Computed values

Hf(NH2)(HI)I adsorbed on Hf/N-terminated HfN(100) by rev-vdW-DF2 (remark: some starts fell apart, so it may be short-lived) => Hf–N bond length in the adsorbate 2.18 Å, N–H bond length in the adsorbate 1.03 Å